Crystal; Space group; Case; Theory; Substitution energy [eV]
Al4Zr2C5; C2/m, no. 12; indium-for-aluminum substitution (InAl) (site 1 of 2), substituted fraction x = 1/12; r2SCAN; 3.1